Computed values

According to ωB97X-D3(BJ), gaseous Co(CO)(NO)(thf)⁺ (doublet, cation of: carbonyl(nitrosyl)(tetrahydrofuran)cobalt) has a ZPE of 3.640 eV.
According to ωB97X-D3(BJ), gaseous Co(MeCp)(chd) (name: (1,3-cyclohexadiene)(methylcyclopentadienyl)cobalt) has a ZPE of 6.532 eV.
At the ωB97X-D3(BJ) level, gaseous VPhCl3 (name: trichloro(phenyl)vanadium) shows a ZPE of 2.596 eV.
According to ωB97X-D3(BJ), gaseous Se(OH)(OtBu)⁻ (doublet, anion of: (tert-butoxo)(hydroxo)selenium) has a ZPE of 3.739 eV.
At the ωB97X-D3(BJ) level, gaseous SbCl3(NHMe2)⁺ (doublet, in loosely held pieces, cation of: trichloro(dimethylamine)antimony) shows a ZPE of 2.599 eV.
At the ωB97X-D3(BJ) level, gaseous TiH(vinyl)3⁻ (doublet, rearranged, anion of: hydridotrivinyltitanium) shows a ZPE of 3.432 eV.
At the ωB97X-D3(BJ) level, gaseous ZrF4(AsH3)⁻ (doublet, in loosely held pieces, anion of: (arsine)tetrafluorozirconium) shows a ZPE of 0.827 eV.
At the ωB97X-D3(BJ) level, gaseous CrO2Et2 (name: diethyldioxochromium) shows a ZPE of 3.743 eV.